Si₂=N• dangling bond with added H near the polar-face Si3N4/Al0.25Ga0.75N interface, 4.6 Å deep in a-Si3N4 on N-face Al0.25Ga0.75N (000-1), interface 2
functional: HSE06
remark: one site in one model; a lower structure may be missing; the defect moves or rebonds away from this site; not checked against measurements
H binding energy (positive if bound) relative to interstitial H 5.7 Å into amorphous Si3N4, Fermi level at the CBM of Al0.25Ga0.75N: -0.38 eV